## (001)-oriented anatase-phase TiO$_2$ with HCl adsorbed on its previously bare surface at an areal density of 3.1 nm⁻², 1.28 nm² surface cell
r²SCAN+rVV10 results
remark: a rebuilt layer, which a real surface needn't reach; the starting surface has a lower form
⟨q$_{Bader}$⟩ before modification, lifted surface O bonded to 2 added H: -1.10 e
mean Bader charge on the modified surface, lifted O bonded to 2 added H: -1.22 e
⟨d(O–Ti)⟩ before modification (unbroken back bonds, lifted surface O bound to 2 added H): 1.742 Å
⟨d(O–Ti)⟩ after modification (unbroken back bonds, lifted surface O bound to 2 added H): 2.102 Å

## clean TiO$_2$-terminated tetragonal SrTiO$_3$(001) surface after substitution of 5.0 O nm⁻² by 2 Br each, 1.21 nm² surface cell
r²SCAN+rVV10 results
remark: a rebuilt layer, which a real surface needn't reach
⟨q$_{Bader}$⟩ before modification, lifted surface Ti bonded to 3 added Br: 2.29 e
mean Bader charge on the modified surface, lifted Ti bonded to 3 added Br: 2.17 e
⟨d(Ti–O)⟩ before modification (unbroken back bonds, lifted surface Ti bound to 3 added Br): 1.944 Å
⟨d(Ti–O)⟩ after modification (unbroken back bonds, lifted surface Ti bound to 3 added Br): 1.804 Å